First-principles data

compound  case  functional  remark  result
(CH3)2NNH2 adsorbed on Ru(0001)  -  rev-vdW-DF2  -  zero-point energy change on adsorption 0.06 eV; net Bader charge on the adsorbate 0.16 e; work function change on adsorption (one adsorbate per 1.02 nm²) -1.61 eV; highest harmonic wavenumber of the adsorbate 3368 cm-1
C2H4 on the Si/Ti-terminated C54 TiSi2(131) surface (a < b < c setting)  -  rev-vdW-DF2  -  zero-point energy change on adsorption 0.05 eV; net Bader charge on the adsorbate -1.27 e; work function change on adsorption (one adsorbate per 1.11 nm²) -0.30 eV; highest harmonic wavenumber of the adsorbate 2971 cm-1
fluorine adatom at the silicon-terminated (112) face of tetragonal WSi2  -  rev-vdW-DF2  -  zero-point energy change on adsorption 0.05 eV; net Bader charge on the adsorbate -0.87 e; work function change on adsorption (one adsorbate per 1.24 nm²) 0.21 eV; highest harmonic wavenumber of the adsorbate 613 cm-1
Al(C2H5)2Cl adsorbed on the Al/Rh termination of RhAl(110)  -  rev-vdW-DF2  -  zero-point energy change on adsorption 0.01 eV; net Bader charge on the adsorbate 0.15 e; work function change on adsorption (one adsorbate per 1.01 nm²) -0.30 eV; highest harmonic wavenumber of the adsorbate 2985 cm-1
cyclo[CH2CH2CH2CHCH] adsorbed on Al-terminated Al3Ta(110)  -  rev-vdW-DF2  -  zero-point energy change on adsorption -0.01 eV; net Bader charge on the adsorbate -1.32 e; work function change on adsorption (one adsorbate per 1.4 nm²) 0.22 eV; highest harmonic wavenumber of the adsorbate 2976 cm-1
RhH(CO)4 adsorbed on Rh(111)  -  rev-vdW-DF2  a bond is so stretched that an adsorbate may be little more than its pieces; some starts fell apart, so it may be short-lived  zero-point energy change on adsorption -0.05 eV; net Bader charge on the adsorbate -0.54 e; work function change on adsorption (one adsorbate per 1.01 nm²) 0.48 eV; highest harmonic wavenumber of the adsorbate 2039 cm-1
HCOOH adsorbed on Mo(110)  -  rev-vdW-DF2  -  zero-point energy change on adsorption 0 eV; net Bader charge on the adsorbate -0.99 e; work function change on adsorption (one adsorbate per 1.12 nm²) -0.40 eV; highest harmonic wavenumber of the adsorbate 3484 cm-1
HCN surface species on a RuAl(100) slab with aluminum termination  -  rev-vdW-DF2  -  zero-point energy change on adsorption 0.06 eV; net Bader charge on the adsorbate -2.11 e; work function change on adsorption (one adsorbate per 1.07 nm²) 0.20 eV; highest harmonic wavenumber of the adsorbate 2505 cm-1
CH2CH2CH2CH2CHCH ring adsorbed on the silicon-terminated (210) face of TiSi (axes ordered b < c < a)  -  rev-vdW-DF2  -  zero-point energy change on adsorption 0.01 eV; net Bader charge on the adsorbate -0.06 e; work function change on adsorption (one adsorbate per 0.97 nm²) -0.65 eV; highest harmonic wavenumber of the adsorbate 3028 cm-1
CH3F surface species on a NiSi2(111) slab with silicon termination  -  rev-vdW-DF2  -  zero-point energy change on adsorption 0.02 eV; net Bader charge on the adsorbate -0.03 e; work function change on adsorption (one adsorbate per 1.15 nm²) -0.21 eV; highest harmonic wavenumber of the adsorbate 3033 cm-1
SiH4 adsorbed on Si-terminated ZrSi2(021) (axes c < a < b)  -  rev-vdW-DF2  -  zero-point energy change on adsorption 0.04 eV; net Bader charge on the adsorbate -0.06 e; work function change on adsorption (one adsorbate per 0.92 nm²) -0.33 eV; highest harmonic wavenumber of the adsorbate 2199 cm-1
AlH(N(CH3)2)2 adsorbed on Al-terminated θ-CuAl2(001)  -  rev-vdW-DF2  -  zero-point energy change on adsorption 0.06 eV; work function change on adsorption (one adsorbate per 1.46 nm²) -0.51 eV; highest harmonic wavenumber of the adsorbate 3022 cm-1
Al(CH3)ClF adsorbed on the Al/Ir termination of IrAl(110)  -  rev-vdW-DF2  -  zero-point energy change on adsorption 0.02 eV; net Bader charge on the adsorbate -0.06 e; work function change on adsorption (one adsorbate per 1.02 nm²) 0.00 eV; highest harmonic wavenumber of the adsorbate 3017 cm-1
Al(CH3C(O)CHC(O)CH3)Cl2 adsorbed at the Al/Co-terminated (110) face of CoAl  acac: acetylacetonate  rev-vdW-DF2  -  zero-point energy change on adsorption -0.04 eV; net Bader charge on the adsorbate -1.34 e; work function change on adsorption (one adsorbate per 1.6 nm²) -0.13 eV; highest harmonic wavenumber of the adsorbate 3039 cm-1
C2H4 adsorbed on Si-terminated hexagonal MoSi2(10-11)  -  rev-vdW-DF2  -  zero-point energy change on adsorption 0.07 eV; net Bader charge on the adsorbate -1.15 e; work function change on adsorption (one adsorbate per 1.07 nm²) -0.50 eV; highest harmonic wavenumber of the adsorbate 3001 cm-1
N2H4/W(110) adsorption system  -  rev-vdW-DF2  -  zero-point energy change on adsorption 0.08 eV; net Bader charge on the adsorbate 0.05 e; work function change on adsorption (one adsorbate per 1.14 nm²) -1.16 eV; highest harmonic wavenumber of the adsorbate 3334 cm-1
CH3NH2 surface species on a NbSi2(10-12) slab with silicon termination  -  rev-vdW-DF2  the surface itself rearranges  zero-point energy change on adsorption 0.09 eV; net Bader charge on the adsorbate 0.05 e; work function change on adsorption (one adsorbate per 1.53 nm²) -0.66 eV; highest harmonic wavenumber of the adsorbate 3400 cm-1
Ir(acac)(CO)2(ads) on Ir(211)  acac: acetylacetonate  rev-vdW-DF2  -  zero-point energy change on adsorption -0.09 eV; net Bader charge on the adsorbate -0.45 e; work function change on adsorption (one adsorbate per 1.82 nm²) -0.24 eV; highest harmonic wavenumber of the adsorbate 3050 cm-1
CH3I surface species on a TaSi2(10-12) slab with silicon termination  -  rev-vdW-DF2  -  zero-point energy change on adsorption 0.01 eV; net Bader charge on the adsorbate 0.01 e; work function change on adsorption (one adsorbate per 1.53 nm²) -0.55 eV; highest harmonic wavenumber of the adsorbate 3101 cm-1
CH3NCCH2 surface species on a CoSi2(111) slab with silicon termination  -  rev-vdW-DF2  -  zero-point energy change on adsorption 0.08 eV; net Bader charge on the adsorbate -1.14 e; work function change on adsorption (one adsorbate per 1.12 nm²) -0.85 eV; highest harmonic wavenumber of the adsorbate 3034 cm-1
HMe-amd adsorbed on Ni-terminated δ-Ni2Si(100) (axes b < a < c)  HMe-amd: N,N'-dimethylacetamidine  rev-vdW-DF2  -  zero-point energy change on adsorption 0.08 eV; net Bader charge on the adsorbate 0.08 e; work function change on adsorption (one adsorbate per 1.05 nm²) -1.52 eV; highest harmonic wavenumber of the adsorbate 3232 cm-1
SiH4 adsorbed on Ru/Si-terminated CsCl-type RuSi(110)  -  rev-vdW-DF2  some starts fell apart, so it may be short-lived  zero-point energy change on adsorption 0.02 eV; net Bader charge on the adsorbate 0.07 e; work function change on adsorption (one adsorbate per 0.97 nm²) -0.22 eV; highest harmonic wavenumber of the adsorbate 2135 cm-1
Mo(CO)6 surface species on a Mo3Si(110) slab with silicon termination  -  rev-vdW-DF2  -  zero-point energy change on adsorption 0.02 eV; net Bader charge on the adsorbate -0.09 e; work function change on adsorption (one adsorbate per 2.03 nm²) -0.18 eV; highest harmonic wavenumber of the adsorbate 2093 cm-1
Al(CH3)Br2 adsorbed on the Al/Sc termination of Al3Sc(111)  -  rev-vdW-DF2  some starts fell apart, so it may be short-lived  zero-point energy change on adsorption 0 eV; net Bader charge on the adsorbate -0.85 e; work function change on adsorption (one adsorbate per 1.16 nm²) 0.14 eV; highest harmonic wavenumber of the adsorbate 3016 cm-1